Calculated properties

rev-vdW-DF2 with HSE06 band edges run on 3R-molybdenum disulphide, C in an interstitial position, Δμ_i = 0 for all elements, relative to the elemental phases (remark: a lower state may be missing; not checked against measurements) finished: most stable charge with Fermi level in mid gap = -1 e
r2SCAN meta-GGA run on a-InGaZnO (In:Ga:Zn = 2:1:3), O atom (bonded to 1 In, 1 Ga and 2 Zn; 2.75 Å from the defect) at an O vacancy (charge +2; the missing O was bonded to 2 In and 1 Zn; nearest metals In at 2.3 Å, In at 2.5 Å, Zn at 2.8 Å, Ga at 2.9 Å and Ga at 3.0 Å) (remark: not checked against measurements; a learned potential made the glass; without the cell's charged background, about 0.2 eV higher per unit of positive charge; with the core hole its sign may differ) finished: initial-state O 1s binding-energy shift (relative to its element's mean in the defect-free film) = 0.53 eV, initial-state O 1s binding-energy shift (relative to the same atom without the defect) = 0.17 eV
HSE06 on r2SCAN geometries run on amorphous In-Zn-O with In:Zn = 5:1, O atom (neighbours In at 2.13 Å (which has 5 O), In at 2.16 Å (5 O), In at 2.20 Å (6 O), In at 2.42 Å (6 O); 3.38 Å from the defect) at an O vacancy holding two H (charge 0; as two H on metals; the missing O was bonded to 2 In and 1 Zn; nearest metals Zn at 2.0 Å, In at 2.2 Å, In at 2.5 Å, Zn at 2.7 Å and In at 3.5 Å) (remark: such values missed their lab check; a learned potential made the glass; includes a lasting rearrangement of the glass) finished: quadrupole coupling C_Q of ¹⁷O = -2.08 MHz, field-gradient asymmetry η = 0.63
r2SCAN meta-GGA run on amorphous Ga-Zn oxide (Ga:Zn = 1:2), O atom (bonded to 1 Ga and 2 Zn; 2.01 Å from the defect) at interstitial H (charge +1; as a hydroxyl; nearest metals Ga at 2.4 Å, Zn at 2.5 Å, Zn at 2.6 Å, Zn at 2.8 Å and Ga at 2.9 Å) (remark: not checked against measurements; a learned potential made the glass; includes a lasting rearrangement of the glass; without the cell's charged background, about 0.2 eV higher per unit of positive charge; with the core hole its sign may differ) finished: initial-state O 1s binding-energy shift (relative to its element's mean in the defect-free film) = 0.10 eV, initial-state O 1s binding-energy shift (relative to the same atom without the defect) = 0.25 eV